DFT-r2SCAN gives BaAuAl2 (Cmcm) a resistivity times mean free path along worst axis of 27.7 ×10⁻¹⁶ Ω m².
DFT-r2SCAN gives CaNi2SiP (P4/nmm, no. 129) a permittivity at 633 nm (ε1) of -4.1 and a permittivity at 633 nm (ε2) of 10.
DFT-r2SCAN predicts that ordered HfRhSb0.5As0.5 (Pm, no. 6) has an electron density of states mass of 0.85 m_e, an effective density of conduction states at 300 K of 2e+19 per cm³, a distance to the next conduction band of 0.20 eV, a hole mass of 0.46 m_e, a hole density of states mass of 1.4 m_e and an effective density of valence states at 300 K of 3.9e+19 per cm³.
DFT-r2SCAN gives ordered HfSb0.25As0.5P0.25 (P-6m2, no. 187) an interband ε2 (3 eV) of 10 and an interband ε2 (5 eV) of 10.
r2SCAN+rVV10 gives C12H9N5PtS2 (P-1, no. 2) a cohesive energy with spin-orbit coupling of 5.10 eV/atom.
DFT-r2SCAN gives LaNiSnSi (Cmcm) a nearest neighbours (Ni–Si) of 2.37 Å, a nearest neighbours (Ni–Sn) of 2.57 Å and a nearest neighbours (La–Si) of 3.13 Å.
r2SCAN+rVV10 shifted to the HSE06 gap gives NH4K5Zn4Sn5S17 (I-4m2, no. 119) a refractive index at long wavelengths of 2.08, an electronic permittivity of 4.32, a refractive index at 589 nm of 2.18, a birefringence at long wavelengths of 0.004, a birefringence at 589 nm of 0.011 and an onset of direct absorption at 1 per μm of 2.78 eV.
r2SCAN+U predicts that CoPO4 (Pnma) has a distance to the next valence band of its spin of 0.00 eV.
DFT-r2SCAN predicts that BiPO4 (Pmn21, no. 31) has an electrons per atom (filled shells, Bi 6s) of 1.9, a band centre from the valence band top (filled shells, Bi 6s) of -8.26 eV, an electrons per atom (filled shells, Bi 6p) of 1.2, a band centre from the valence band top (filled shells, Bi 6p) of -4.60 eV, an electrons per atom (filled shells, P 3p) of 1.0 and a band centre from the valence band top (filled shells, P 3p) of -5.36 eV.
DFT-r2SCAN predicts that B2 W0.5Mo0.5 has an elastic constant (C11) of 526 GPa, an elastic constant (C12) of 184 GPa and an elastic constant (C44) of 127 GPa.
DFT-r2SCAN gives ZnGaAlO4 (Imma, no. 74) a bulk over shear modulus of 2.09, a longitudinal sound speed of 7.85 km/s, a transverse sound speed of 4.25 km/s, a mean sound speed of 4.74 km/s, a Debye temperature of 658 K and a minimum lattice thermal conductivity of 2.0 W/(m K).
DFT-r2SCAN predicts that La6Ni2Rh (P21/c, no. 14) has a volume of 29.8 Å³ per atom.
DFT-r2SCAN gives Na2LaSmS4 (P2/m, no. 10) a nearest neighbours (Sm–S) of 2.82 Å, a nearest neighbours (La–S) of 2.88 Å and a nearest neighbours (Na–S) of 2.94 Å.
DFT-r2SCAN predicts that ordered Ta1.5Nb1.5W (Pmmm, no. 47) has an elastic constant (C44) of 44.2 GPa, an elastic constant (C55) of 42.9 GPa and an elastic constant (C66) of 72.2 GPa.
DFT-r2SCAN predicts that ordered Mg3In0.5Ga0.5 (P4/mmm, no. 123) has a reflectance (450 nm) of 81 %, a reflectance (550 nm) of 80 %, a reflectance (633 nm) of 83 % and a reflectance (650 nm) of 84 %.
DFT-r2SCAN predicts that Y2Pt3AgGe4 (P-4m2, no. 115) has an interband ε2 (3 eV) of 11 and an interband ε2 (5 eV) of 7.6.